Calculated properties

HSE predicts that K2InVCl6 [P-1] has a calculated band gap of 1.71 eV.
r²SCAN gives LaRh2Si2 [P4/nmm] a per-atom electron population of the occupied La(5d) states of 2.2, a barycentre of the filled part of the La 5d band referenced to the Fermi energy of -2.86 eV, a per-atom electron population of the occupied La(4f) states of 0.2, a barycentre of the filled part of the La 4f band referenced to the Fermi energy of -2.05 eV, a per-atom electron population of the occupied Rh(4d) states of 8.4 and a barycentre of the filled part of the Rh 4d band referenced to the Fermi energy of -3.08 eV.
r²SCAN predicts that Au2PtPd [R3m, No. 160] has an EFG Vzz (Pd) of -3.51 ×10²¹ V/m², a η of the EFG at Pd of 0.00, a magnitude of CQ(Pd) of 56.1 MHz and a highest-frequency Pd NQR line of 16.8 MHz.
r²SCAN shifted to the HSE06 gap gives Cr2Na2AsSe6 [C2/m, No. 12] a refractive index at 589 nm normal to the ab plane of 2.97, a refractive index na at 589 nm of 3.79 and a refractive index for 589 nm light polarised parallel to the b-axis of 3.89.